Calculated properties

| Crystal | Space group | Case | Functional | Remark | Result | observed |
|---|---|---|---|---|---|---|
| Cd2PCl (11-20) | R3m, rhombohedral | film 4.3 angstroms in thickness | revPBE+D3 | - | ionization potential 5.42 eV | - |
| beta-gallium(II) sulfide | - | 2D slab, layer number N = 1 | r²SCAN | - | electron affinity 3.69 eV | - |
| Zn2SeS | P-4m2 | neutral Li interstitial, under +2% of biaxial strain in the (001) plane, 32-atom cell | PBEsol | - | largest shift of a host atom 0.178 Å | - |
| CuNi7 | Fm-3m, cubic | substitutional Al impurity at the Ni site (next to 12 Ni), substitution level 1/28 | PBEsol | - | lattice constant a 6.960 Å; mean distance from the doped site to its 12 nearest neighbours 2.479 Å; change in volume per atom 0.630 % | - |
| SiGe | Pmma, orthorhombic | substitutional Bi impurity at the Ge site (next to 2 Ge and 2 Si), substitution level 1/16 | PBE | - | lattice constant a 4.020 Å; lattice constant b 3.992 Å; lattice constant c 11.25 Å; mean distance from the doped site to its 4 nearest neighbours 2.699 Å; change in volume per atom 2.127 % | - |
| Al7AsSb6 | R3m, rhombohedral | - | r²SCAN | - | formation energy -0.29 eV/atom | - |
| SnCu | - | (10-10) film, about 11 Å thick, with Bi for the outermost Sn | RPBE | - | calculated band gap 0.00 eV | - |
| FeCoB2 (100) | Pmn21, orthorhombic | film 9.0 angstroms in thickness | PBEsol | - | surface energy 3.40 J/m2 | - |
| Ba2GeSe2TeS | Pm, monoclinic | - | r²SCAN | doubtful: the cell and its end members may not have kept one structure | energy of mixing from Ba2GeSe2Te2 and Ba2GeSe2S2 in the P21/m structure 17.30 meV/atom | - |
| MgZnO2 (11-20) | R3m, rhombohedral | film 6.5 angstroms in thickness | PBEsol | - | calculated band gap 1.93 eV | Mg0.5Zn0.5O (alloy): band gap = 4.5 eV (film, metastable solid solution) |
| InGa3AlAs5 (010) | Imm2, orthorhombic | film 8.1 angstroms in thickness | HSEsol | - | calculated smallest direct gap 1.786 eV | - |
| diamond-cubic germanium (001) | Fd-3m, cubic | H-terminated 4.3 Å slab | PBE0@PBE | - | electron affinity 2.38 eV | - |
| potassium hexafluorogermanate | P-3, trigonal | neutral F self-interstitial, 27 atoms per supercell, pure elements as reference | r²SCAN | - | formation energy 1.06 eV | - |
| ScBN2 | C2/m, monoclinic | - | PBE | - | volume 9.4 Å³/atom | - |
| ruthenium aluminide (001) | P213, cubic | film 9.5 angstroms in thickness | PET-OMat-S (machine-learned potential) | - | surface energy 1.99 J/m2 | - |
| Mn2SSe | R-3m | I substituting for Se, 1 in 7 | PBEsol | doubtful | net spin moment of the cell 0.002 μB; largest spin moment on one atom 3.905 μB | - |